Formula  Symmetry  Case  Theory  Theoretical band gap E_g [eV]  observed
lonsdaleite (carbon)  P6_3/mmc  (0001) surface, 18.7 Å thick hydrogen-passivated film  LAK  2.66  bulk C (diamond, Fd-3m): band gap = 5.45 eV
ordered Sn0.5Ge0.5N  Ima2  -  optB88-vdW  0.95  -
Li3PS4 (lithium orthothiophosphate)  I-42m  (100) surface, d_slab = 13.9 Å  PBEsol0  3.88  -
Si3Ge2Sn  P3m1  (11-20) surface, 8.1 Å film, hydrogen-capped  PBEsol  1.11  -
CoNiSi4  I41/amd  (110) surface, 3.8 Å film  r2SCAN  0.00  -
ZnCdTe2  P-4m2  -  PBEsol  0.86  -
SeO3 (selenium trioxide)  Pnma  -  PBE+D3(BJ)  0.62  -
GeSi2  C2/m  (100) surface, 11.8 Å film, hydrogen-capped  MS2  1.43  -